Crystal & Symmetry & Case & Theory & Density of states within about 0.2 eV of the Fermi level [states/eV per atom] \\
\hline
GaIr$_2$SiY & #129 & - & r2SCAN+SOC & 0.517 \\
GePt$_8$ & #139 & (100) face, 4.1 Å thick & SCAN+rVV10 & 1.815 \\
Ca$_4$Sr$_3$ & - & (101)-oriented slab, slab thickness ca. 9 Å, Miller indices {710} in the underlying cubic lattice, Y substitution at the outermost Ca positions & r2SCAN & 1.625 \\
Hf$_4$MoPd & #123 & (110) face, 11.7 Å thick & HSEsol & 0.896 \\